{"formula": "clean C54-TiSi2(001)", "case": "reaction MoCl5 → MoCl4* + Cl* at a full inhibitor layer of trimethoxy(propyl)silane (bound by Si(nPr)(OMe)3 → SiC5H13O2* + CH3O*; 1.3 per nm²), less one molecule per cell,, 1.57 nm² of surface per supercell", "xc": "r2SCAN+rVV10", "remark": "not checked against measurements; from a constrained structure, not a true saddle; the slab has a lower form", "transition-state energy (relative to the separated reactants) [eV]": -7.90, "activation barrier (from the adsorbed state) [eV]": 0.11, "shift of the transition-state energy by the inhibitor (inhibited less uninhibited surface, each at its best site) [eV]": -0.64}